| compound | system | method | remark | mean F-Ga ICOHP (added F bonded to 2 Ga) [eV] | mean F-Ga bond order ICOBI (added F bonded to 2 Ga) |
|---|---|---|---|---|---|
| clean GaN(10-10) surface after uptake of 8.1 F atoms/nm² | lateral cell area of 0.99 nm² | r2SCAN+rVV10 | a rebuilt layer, which a real surface needn't reach; from a provisional projection | -4.32 | 0.39 |